{"formula": "a free-standing (110) film of 6 cation layers cut from tetragonal (P42/nmc) ZrO2", "case": "indexed on a 3.6 × 3.6 × 5.2 Å cell, with 1 × (O replaced by 2 Cl) on each face per 26 Å² cell", "xc": "r2SCAN+rVV10", "remark": "not checked against measurements; it may have no barrier to the lower form; only metastable", "mean cation–Cl bond length for 2-coordinate Cl on the higher-vacuum-level side [Å]": 2.61, "mean Bader charge on Cl atoms coordinated to 2 cations on the higher-vacuum-level face [e]": -0.65, "mean cation–O bond length for 2-coordinate O on the higher-vacuum-level side [Å]": 1.90, "mean Bader charge on O atoms coordinated to 2 cations on the higher-vacuum-level face [e]": -1.13, "mean cation–O bond length for 4-coordinate O on the higher-vacuum-level side [Å]": 2.21, "mean Bader charge on O atoms coordinated to 4 cations on the higher-vacuum-level face [e]": -1.37}